crystal & system & theory & remark & adsorption energy, defined as E(adsorbate/surface) − E(surface) − E(free adsorbate) [eV] \\
\hline
thiophene adsorbed on α-quartz SiO2(0001) with 9.7 geminal silanols per nm² & coverage 0.70 per nm², intact & RPBE-D3//r²SCAN+rVV10 & the same calculation in r2SCAN+rVV10 missed its lab check & -0.32 \\